First-principles data

Ca$_{2}$GaIr$_{2}$Si in P4mm, neutral hydrogen in an interstitial position ($\mathrm{H_{i}}$), 24-atom simulation cell; HSE12+SOC; near-Fermi-level density of states (DOS, window half-width ≈ 0.4 eV): 0.249 states/eV per atom
Ni3CuAl6 in P3m1, Au substituting for Cu, 1 in 4; MGGAC; near-Fermi-level density of states (DOS, window half-width ≈ 0.4 eV): 0.215 states/eV per atom
AlMo$_{5}$PtTi in Pmm2; r²SCAN; near-Fermi-level density of states (DOS, window half-width ≈ 0.4 eV): 0.917 states/eV per atom; G$_{VRH}$: 101.6 GPa; Young's modulus (Voigt–Reuss–Hill average): 266.7 GPa; Poisson's ratio (Voigt–Reuss–Hill average): 0.313; aggregate compressional wave velocity V$_{P}$: 6.071 km s⁻¹; isotropic aggregate V$_{S}$: 3.169 km s⁻¹
Ag$_{4}$Cu$_{2}$Ni$_{3}$ in Cm; r²SCAN-L; near-Fermi-level density of states (DOS, window half-width ≈ 0.4 eV): 0.843 states/eV per atom; spin polarization around the Fermi energy: -22.44 %; maximum site-projected spin moment: 0.320 Bohr magnetons
Al$_{6}$CaPt$_{4}$ in P$\bar{6}$m2, neutral aluminum on the calcium site (AlCa), 66-atom simulation cell; GGA-PBEsol; near-Fermi-level density of states (DOS, window half-width ≈ 0.4 eV): 0.379 states/eV per atom
Ga$_{4}$Pd$_{3}$Pt in R3, neutral missing palladium atom (VPd), 32-atom simulation cell; HSE; near-Fermi-level density of states (DOS, window half-width ≈ 0.4 eV): 0.231 states/eV per atom
IrNiScY in F$\bar{4}$3m, neutral iridium on the nickel site (IrNi), 32-atom simulation cell; r²SCAN+rVV10; near-Fermi-level density of states (DOS, window half-width ≈ 0.4 eV): 0.515 states/eV per atom
Nb2Cr3Si in P63/mmc, Ta substituting for Nb, 25% Ta; optB86b-vdW; near-Fermi-level density of states (DOS, window half-width ≈ 0.4 eV): 0.611 states/eV per atom